Computed values

rhombohedral NiCr₃S₆ in R3̄; r²SCAN; shortest Cr–S distance 2.35 angstrom; shortest Ni–S distance 2.40 angstrom
tetragonal Rb₂NaHfOF₅ in I4mm; r²SCAN; average volume per atom 16.3 Å³ per atom
tetragonal YCoPdGe₂ in I4̄m2; r²SCAN; average Y Bader charge 1.74 e; average Co Bader charge -0.06 e; average Pd Bader charge -0.79 e; average Ge Bader charge -0.45 e
(N2H5)(N5) in P21/c; r2SCAN+rVV10; effective electron mass at 17° to the [101̄] direction 2.1 m₀; electron effective mass along b 2.1 m₀; effective electron mass at 6° to the [101] direction 4.8 m₀
Sr2Pd4CuAs3 in P-4m2; r²SCAN; shortest Pd–As distance 2.49 angstrom; shortest Pd–Cu distance 2.50 angstrom; shortest Sr–Cu distance 3.31 angstrom
orthorhombic Sc₆MgPt₅ in Immm; r²SCAN; N(EF) including spin-orbit coupling 0.58 per eV per atom; atomisation energy per atom including spin-orbit effects 5.41 eV per atom
monoclinic Cu₄Zn in C2/m; r²SCAN; hyperbolic window width 0.00 eV; mean interband ε″ (800–2500 nm) 6.4
La3Rh2Zn4 in C2/m; r²SCAN; average volume per atom 22.1 Å³ per atom
trigonal LiSrRuF₆ in P312; r²SCAN; absolute value of the nuclear quadrupole coupling constant of strontium 36.2 MHz; highest ν_NQR(Sr) 6.03 MHz; principal component of the electric field gradient at the ruthenium site 20.0 ×10²¹ V/m²; quadrupole asymmetry parameter for ruthenium 0.00; absolute value of the nuclear quadrupole coupling constant of ruthenium 222 MHz; highest ν_NQR(Ru) 66.6 MHz
FrCrF6 in C2/m; r2SCAN+U; magnitude of the Cr spin magnetic moment with spin-orbit coupling 0.87 Bohr magnetons; net spin moment with SOC 1.00 μB per formula unit
monoclinic NiGeP in P2₁/c; r²SCAN; density of electronic states at εF 0.13 per eV per atom
orthorhombic PdO₂ in Cmce; HSE; calculated minimum direct band gap 2.85 eV; calculated electronic band gap Eg with SOC included 2.56 eV
Fe4Ni7Rh in P-1; r²SCAN; average volume per atom 11.3 Å³ per atom
monoclinic Y₄Fe₃C₅ in C2/m; r²SCAN; Y 4d contribution to N(EF) in states per eV per Y atom 0.38; Fe 3d contribution to N(EF) in states per eV per Fe atom 0.47; C 2p contribution to N(EF) in states per eV per C atom 0.17
Mg2Pd8Al in C2/m; r²SCAN; electron occupation of the 4d subshell per palladium atom 9.5; occupied Pd 4d band centre relative to EF -2.69 eV; electron occupation of the 3p subshell per aluminum atom 2.0; occupied Al 3p band centre relative to EF -3.82 eV
Sr2IrGe in Amm2; r²SCAN; calculated electronic band gap Eg with SOC included 0.00 eV